InGaZnO4 in the amorphous state, O atom (bonded to 2 In, 1 Ga and 1 Zn; 2.95 Å from the defect) at an O vacancy holding one H (charge -1; as H on metal; the missing O was bonded to 3 In and 1 Ga; nearest metals In at 2.1 Å, In at 2.3 Å, Ga at 2.4 Å, In at 2.6 Å and Ga at 3.7 Å) by LAK on r²SCAN geometries (remark: such values missed their lab check; a learned potential made the glass; metals trap two of the electrons, and in HSE06 such forms are almost never as stable as charge +1) => ¹⁷O quadrupolar coupling constant C_Q 3.61 MHz